Computed values

Hg at an Pd site in a-Pd78Cu6Si16, site average by r²SCAN (remark: a learned potential made the glass) => net Bader charge of Hg 0.07 e, Bader atomic volume of Hg 17.7 Å³, local magnetic moment of Hg 0.0 μ_B, minimum interatomic distance to Hg 2.64 Å